With HSE, we obtain for the vacancy-In pair (VGa–InGa) in GaN (charge 0, spin 3/2, about Cs symmetry, nucleus: Ga with 4 N at 1.93 to 1.94 Å, 1.94 Å from the atom with the most spin) a quadrupole coupling eQVzz/h of ⁶⁹Ga of 9.44 MHz, a field-gradient asymmetry η of 0.32, a net spin on the atom (in its Voronoi cell) of -0.002 electrons, a net s spin on the atom (in its PAW sphere) of -0.005 electrons, a net p spin on the atom (in its PAW sphere) of -0.010 electrons and a net d spin on the atom (in its PAW sphere) of 0.010 electrons.